Simulation summary

When a (001)-oriented film of Ni4Rh3 (parent-cubic {100} orientation, with a thickness of about 12 Å) is calculated with HISS, the density of states within about 0.2 eV of the Fermi energy is 0.367 states/eV per atom, the degree of spin polarisation around EF is -34.17 % and the maximum local spin moment is 1.234 Bohr magnetons.
We ran r²SCAN on Ti4MnCu in P4/mmm and found that its density of states within about 0.4 eV of the Fermi energy is 1.259 states/eV per atom.
We ran BEEF-vdW on In2AgSc3(10-10) in P-3m1 (thickness t = 8.5 Å) (remark: doubtful: it includes the strain energy of another functional's geometry) and found that its surface formation energy is 1.15 J m-2.
When neutral In on the Ti site in InTiHf2N in P4/mmm (cell size N_atoms = 30) is calculated with HSE (remark: doubtful), the net spin magnetic moment per cell is 3 Bohr magnetons and the maximum local spin moment is 0.540 Bohr magnetons.
We ran r²SCAN on Co substituting for Pt in Rh7Pt in Fm-3m (1 in 4) and found that its substitutional energy is 0.29 eV.
When GaPt2Ti in P6_3/mmc is calculated with PET-OMat-S (machine-learned potential), the elastic tensor component C44 is 25.31 GPa, the Poisson's ratio (Voigt–Reuss–Hill average) is 0.381, the longitudinal acoustic velocity (polycrystalline average) is 4.330 km/s, the S-wave velocity of the polycrystalline material is 1.900 km/s and the Debye temperature derived from elastic moduli is 251.2 K.
When CrTiN(100) in P4/nmm (thickness t = 5.9 Å) is calculated with PET-OMat-S (machine-learned potential), the surface formation energy is 2.80 J m-2.
When N on the O site (6-fold site) in NbFeLaBaO6 in I-4 (substituted fraction x = 1/24) is calculated with HSEsol, the net spin magnetic moment per cell is 17 Bohr magnetons and the maximum local spin moment is 4.111 Bohr magnetons.
We ran DFT-LDA on ZnHgCdSe3(010) in Cm (thickness t = 10.5 Å) and found that its ionisation energy is 5.60 eV.
When the (100) surface of TaZn8 in I4/mmm (12.3 Å film) is calculated with r²SCAN, the surface formation energy is 0.91 J m-2.
We ran DFT-LDA on Ge on the Si site in Ni3CaSi2 in P6/mmm (substituted fraction x = 1/12) and found that its density of states within about 0.4 eV of the Fermi energy is 0.567 states/eV per atom.
We ran HSE on neutral Y on the Rh site (site 2 of 3) in Rh4YLa2Sb3 in P-4m2 (30-atom cell, μi = μi(pure element)) (remark: doubtful: it includes the strain energy of another functional's geometry) and found that its defect formation energy is 0.41 eV.
We ran HSE06+D3 on Cd on the Hg site in cinnabar (mercury(II) sulfide) (16.7% Cd-doped) and found that its theoretical maximum gap around the Fermi energy is 2.398 eV and its theoretical energy gap between occupied and unoccupied states is 2.398 eV. Experiment gives undoped HgS (P3121) a band gap of 2.1 eV (red form).
When Pt6IrFe in C2/m is calculated with GGA-PBEsol, the density of states within about 0.4 eV of the Fermi energy is 0.956 states/eV per atom, the degree of spin polarisation around EF is 4.04 % and the maximum local spin moment is 3.195 Bohr magnetons.
We ran r²SCAN on ordered TiTa0.5Nb0.5O4(001) in Immm (thickness t = 10.1 Å) and found that its WF is 4.25 eV.
When CuKS(001) in Pnma (thickness t = 12.4 Å) is calculated with r²SCAN+D3(BJ)-ATM, the conduction band minimum below the vacuum level is 2.38 eV.